DFT results

| Compound | Symmetry | Case | Functional | Remark | Result |
|---|---|---|---|---|---|
| dimolybdenum nitride | R-3m, no. 166 | - | RPBE | - | DOS within ~0.2 eV of EF 0.564 states/eV per atom; Fermi velocity averaged over the Fermi surface 4.096 10⁵ m/s |
| rocksalt cadmium oxide | - | - | optB86b-vdW | - | DOS within ~0.2 eV of EF 0.231 states/eV per atom; Fermi velocity averaged over the Fermi surface 2.271 10⁵ m/s |
| hcp lead | P6_3/mmc, no. 194 | - | DFT-PBEsol | - | DOS within ~0.2 eV of EF 0.548 states/eV per atom; Fermi velocity averaged over the Fermi surface 10.42 10⁵ m/s |
| AgNiSn2 | P-3m1, no. 164 | (10-10) surface plane, slab thickness = 7.2 Å | WC | doubtful: the k-mesh, or the interpolation on it, may be too coarse | DOS within ~0.2 eV of EF 0.661 states/eV per atom |